Calculated properties

Ca1 Co1 Ge2 Ni1 [I4̄m2], (100) surface, 4.0-Å-thick slab by HSE06 hybrid DFT (remark: doubtful: it includes the strain energy of another functional's geometry) → surface energy 1.13 J/m2
Cd2 S4 Se1 Zn3 [Imm2], (100) surface, 3.9-Å-thick slab by r²SCAN+rVV10 (remark: doubtful: it includes the strain energy of another functional's geometry) → surface energy 0.49 J/m2
Cs1 Mo2 O8 V1 [P3̄m1], (101̄0) surface, 4.9-Å-thick slab by DFT-LDA (remark: doubtful: it includes the strain energy of another functional's geometry) → surface energy 1.53 J/m2
Cd3 Hg2 Se2 Te3 [Cm], (010) surface, 6.7-Å-thick slab by HSE06 hybrid DFT → surface energy 0.22 J/m2
Ba6PtNi [P-31c], (10-10) surface, 13.2 Å film by GGA-PBEsol → surface energy 0.44 J/m2
F6 Na1 Rh1 [Fm3̄m], (001) surface, 12.5-Å-thick slab by r2SCAN meta-GGA → surface energy 0.05 J/m2
Ba2 O4 Sc1 [I4/mmm], (100) surface, 4.1-Å-thick slab by MACE-MPA-0 (machine-learned potential) → surface energy 0.59 J/m2
Hf2CSb [P63/mmc], (11-20) surface, 8.4 Å film by BEEF-vdW (remark: doubtful: it includes the strain energy of another functional's geometry) → surface energy 1.78 J/m2
Al1 La1 Zn1 [C2/m], (100) surface, 7.6-Å-thick slab by DFT-LDA (remark: doubtful: it includes the strain energy of another functional's geometry) → surface energy 1.34 J/m2
YCuSTe [P21/c], (010) surface, 3.7 Å film by r²SCAN+SOC (remark: doubtful: it includes the strain energy of another functional's geometry) → surface energy 0.63 J/m2
Hf1 Mo1 N4 Ti2 [P3̄m1], (112̄0) surface, 5.9-Å-thick slab by GGA-PBEsol (remark: doubtful: the cells may differ in a second way, such as a distortion that only some of them made, so their differences needn't come from the stated change) → surface energy 2.27 J/m2
C1 V2 [Pbcn], (110) surface, 10.6-Å-thick slab by HSEsol (remark: doubtful: it includes the strain energy of another functional's geometry) → surface energy 3.64 J/m2
Al1 In1 P1 Sb1 [P3m1], (112̄0) surface, 8.5-Å-thick slab by WC (remark: doubtful: it includes the strain energy of another functional's geometry) → surface energy 0.53 J/m2
In3 Sc2 Sr1 [P4/mmm], (101) surface, 10.4-Å-thick slab by GGA-PBEsol → surface energy 1.05 J/m2
YHg3 [P63/mmc], (0001) surface, 9.7 Å film by GGA-PBEsol → surface energy 0.84 J/m2
Al6 Cu2 Ni1 Pt1 [Cm], (010) surface, 8.3-Å-thick slab by HSE06 hybrid DFT (remark: doubtful: it includes the strain energy of another functional's geometry) → surface energy 1.42 J/m2
tetragonal CsAgCl₂, (100) surface, 9.9-Å-thick slab by HSE06 hybrid DFT → surface energy 0.15 J/m2
Ag1 Cs2 S4 V1 [Fddd], (010) surface, 17.4-Å-thick slab by PET-OMAD-S+D3(BJ) (machine-learned potential) → surface energy 0.44 J/m2
Ca6O5F [C2/m], (010) surface, 5.1 Å film by HISS (remark: doubtful: it includes the strain energy of another functional's geometry) → surface energy 1.57 J/m2
Fe3Al2Ge [P63/mmc], (10-10) surface, 8.4 Å film by SevenNet-0 (machine-learned potential) → surface energy 1.79 J/m2
Be2 Hf1 [P6/mmm], (112̄0) surface, 7.5-Å-thick slab by r2SCAN meta-GGA → surface energy 2.75 J/m2
Br2 Yb1 [Pnnm], (001) surface, 10.6-Å-thick slab by SevenNet-l3i5 (machine-learned potential) (remark: doubtful) → surface energy 0.39 J/m2
MgGa [P-6m2], (11-20) surface, 7.9 Å film by HSE12 (remark: doubtful: it includes the strain energy of another functional's geometry) → surface energy 0.68 J/m2
Ni2 Si1 [Fm3̄m], (111) surface, 12.1-Å-thick slab by vdW-DF3-opt1 (remark: doubtful: it includes the strain energy of another functional's geometry) → surface energy 1.66 J/m2